DFT-PBEsol gives BeHg4Te5 (beryllium mercury telluride) (Cm) a lowest zone-center optical phonon frequency (negative if imaginary) of 20.53 cm-1. MACE-MPA-0 (machine-learned potential) gives Sr5Au4Ge (strontium gold germanide) (P4/mmm) a lowest zone-center optical phonon frequency (negative if imaginary) of 24.25 cm-1. DFT-PBEsol gives Cr4Al (I4/m) a lowest zone-center optical phonon frequency (negative if imaginary) of 231.1 cm-1. PET-OMAD-S (machine-learned potential) gives BeCdSSe (P3m1) a lowest zone-center optical phonon frequency (negative if imaginary) of 75.51 cm-1. DFT-PBEsol predicts that Fe2Ni3Cu (P4/mmm) has a lowest zone-center optical phonon frequency (negative if imaginary) of 113.3 cm-1. EAM (force field) predicts that intermetallic Ag2Al7 (P-31m) has a lowest zone-center optical phonon frequency (negative if imaginary) of 81.57 cm-1. PET-MAD-S 1.6 (machine-learned potential) predicts that SrCaCu2P2 (strontium calcium copper phosphide) (P-3m1) has a lowest zone-center optical phonon frequency (negative if imaginary) of 97.03 cm-1. SevenNet-l3i5 (machine-learned potential) gives InAl2P2As (I-4m2) a lowest zone-center optical phonon frequency (negative if imaginary) of 84.99 cm-1.